NbVPd (P-1) by r²SCAN → elastic constant C45 23.8 GPa, elastic constant C46 0.5 GPa, elastic constant C56 -2.3 GPa
Ru4AuAl5 intermetallic (P4/mmm, tetragonal) by r²SCAN → elastic constant C11 321 GPa, elastic constant C12 157 GPa, elastic constant C13 129 GPa, elastic constant C33 336 GPa, elastic constant C44 103 GPa, elastic constant C66 128 GPa
Y3Ag4Al2 intermetallic (C2/m, monoclinic) by r²SCAN → elastic constant C44 36.4 GPa, elastic constant C55 33.7 GPa, elastic constant C66 34.9 GPa, elastic constant C15 -11.1 GPa, elastic constant C25 -8.2 GPa, elastic constant C35 -15.5 GPa
SnSO4 (Pnma, orthorhombic) by r2SCAN+rVV10 → elastic constant C44 16.2 GPa, elastic constant C55 14.5 GPa, elastic constant C66 16.4 GPa
Ta5NiRu6 intermetallic (Immm, orthorhombic) by r²SCAN → elastic constant C11 390 GPa, elastic constant C12 233 GPa, elastic constant C13 189 GPa, elastic constant C22 267 GPa, elastic constant C23 241 GPa, elastic constant C33 384 GPa
V2O2F3 (P-1, triclinic) by r2SCAN+U → elastic constant C44 41.0 GPa, elastic constant C55 41.2 GPa, elastic constant C66 121 GPa, elastic constant C14 -9.3 GPa, elastic constant C15 -9.7 GPa, elastic constant C16 6.3 GPa
SrCa2WN4 (Pmn21) by r²SCAN → elastic constant C44 42.5 GPa, elastic constant C55 52.8 GPa, elastic constant C66 28.6 GPa
Ag2AsPS4 (P1, triclinic) by r2SCAN+rVV10 → elastic constant C24 4.7 GPa, elastic constant C25 2.3 GPa, elastic constant C26 -4.0 GPa, elastic constant C34 -0.6 GPa, elastic constant C35 -0.7 GPa, elastic constant C36 -5.3 GPa
HfZrZnAl intermetallic (I-4m2, tetragonal) by r²SCAN → elastic constant C11 171 GPa, elastic constant C12 68.4 GPa, elastic constant C13 94.1 GPa, elastic constant C33 149 GPa, elastic constant C44 93.8 GPa, elastic constant C66 12.2 GPa
Fe5Co6Zn intermetallic (Immm, orthorhombic) by r²SCAN → elastic constant C44 153 GPa, elastic constant C55 76.6 GPa, elastic constant C66 155 GPa
TaWNi6 intermetallic (Pmm2, orthorhombic) by r²SCAN → elastic constant C11 442 GPa, elastic constant C12 144 GPa, elastic constant C13 174 GPa, elastic constant C22 449 GPa, elastic constant C23 184 GPa, elastic constant C33 426 GPa
VFe2Pt intermetallic (P4/mmm, tetragonal) by r²SCAN → elastic constant C11 253 GPa, elastic constant C12 145 GPa, elastic constant C13 144 GPa, elastic constant C33 264 GPa, elastic constant C44 135 GPa, elastic constant C66 141 GPa
La8Ag2Zn intermetallic (C2/m, monoclinic) by r²SCAN → elastic constant C46 -0.6 GPa
magnesium iron molybdenum oxide (Mg2FeMoO6) (P1, triclinic) by r2SCAN+U → elastic constant C11 251 GPa, elastic constant C12 111 GPa, elastic constant C13 87.6 GPa, elastic constant C22 233 GPa, elastic constant C23 78.6 GPa, elastic constant C33 231 GPa
Y2W2Si2C (C2/m, monoclinic) by r²SCAN → elastic constant C46 5.3 GPa
Mg2GaVO6 (R3) by r²SCAN → elastic constant C15 16.6 GPa
In3O3(PO4) (R3m) by r²SCAN → elastic constant C11 128 GPa, elastic constant C12 96.2 GPa, elastic constant C13 125 GPa, elastic constant C33 228 GPa, elastic constant C44 43.7 GPa, elastic constant C14 -4.4 GPa
SrNbSbO6 (P-31c, trigonal) by r²SCAN → elastic constant C11 227 GPa, elastic constant C12 118 GPa, elastic constant C13 53.7 GPa, elastic constant C33 98.2 GPa, elastic constant C44 38.5 GPa, elastic constant C15 16.0 GPa
InSn2Bi intermetallic (Pmmn, orthorhombic) by r2SCAN+rVV10 → elastic constant C44 24.6 GPa, elastic constant C55 13.3 GPa, elastic constant C66 22.6 GPa
NaBaBi intermetallic (P-62m, hexagonal) by r2SCAN+rVV10 → elastic constant C11 45.4 GPa, elastic constant C12 13.4 GPa, elastic constant C13 17.3 GPa, elastic constant C33 57.1 GPa, elastic constant C44 23.8 GPa
Pd8Pt2Ga intermetallic (C2/m, monoclinic) by r²SCAN → elastic constant C44 78.2 GPa, elastic constant C55 30.5 GPa, elastic constant C66 75.5 GPa, elastic constant C15 -13.5 GPa, elastic constant C25 -5.2 GPa, elastic constant C35 16.8 GPa
BaGeB2Se6 (P1, triclinic) by r²SCAN → elastic constant C44 18.3 GPa, elastic constant C55 30.1 GPa, elastic constant C66 12.4 GPa, elastic constant C14 0.2 GPa, elastic constant C15 0.6 GPa, elastic constant C16 -2.5 GPa
La9In2Sn intermetallic (P4/mmm, tetragonal) by r²SCAN → elastic constant C11 61.6 GPa, elastic constant C12 25.2 GPa, elastic constant C13 26.4 GPa, elastic constant C33 62.6 GPa, elastic constant C44 28.6 GPa, elastic constant C66 28.1 GPa
barium cadmium antimonide (BaCdSb2) (I4/mmm, tetragonal) by r2SCAN+rVV10 → elastic constant C11 90.0 GPa, elastic constant C12 22.2 GPa, elastic constant C13 23.3 GPa, elastic constant C33 54.6 GPa, elastic constant C44 25.5 GPa, elastic constant C66 30.3 GPa
SiSe2 (P2_1/c, monoclinic) by r2SCAN+rVV10 → elastic constant C46 -2.9 GPa
Ba2NiNbO6 (Fm-3m) by r2SCAN+U → elastic constant C11 194 GPa, elastic constant C12 112 GPa, elastic constant C44 98.6 GPa
KAu(SO4)2 (C2/c, monoclinic) by r²SCAN → elastic constant C44 9.0 GPa, elastic constant C55 26.9 GPa, elastic constant C66 6.9 GPa, elastic constant C15 -11.5 GPa, elastic constant C25 -2.4 GPa, elastic constant C35 0.5 GPa
strontium tin sulfide (Sr2SnS5) (P2_12_12, orthorhombic) by r²SCAN → elastic constant C44 36.7 GPa, elastic constant C55 31.2 GPa, elastic constant C66 25.1 GPa
scandium zirconium antimonide (Sc3ZrSb4) (Cmmm, orthorhombic) by r2SCAN+rVV10 → elastic constant C11 136 GPa, elastic constant C12 25.1 GPa, elastic constant C13 76.4 GPa, elastic constant C22 188 GPa, elastic constant C23 24.8 GPa, elastic constant C33 136 GPa
Mg2RhIr intermetallic (Fm-3m, cubic) by r²SCAN → elastic constant C11 209 GPa, elastic constant C12 110 GPa, elastic constant C44 91.6 GPa
Sc2MgB6 (P6/mmm) by r²SCAN → elastic constant C11 496 GPa, elastic constant C12 52.8 GPa, elastic constant C13 40.8 GPa, elastic constant C33 387 GPa, elastic constant C44 148 GPa
strontium magnesium silicide (SrMg6Si2) (P4/mmm, tetragonal) by r²SCAN → elastic constant C11 95.3 GPa, elastic constant C12 21.0 GPa, elastic constant C13 27.4 GPa, elastic constant C33 86.6 GPa, elastic constant C44 33.5 GPa, elastic constant C66 39.4 GPa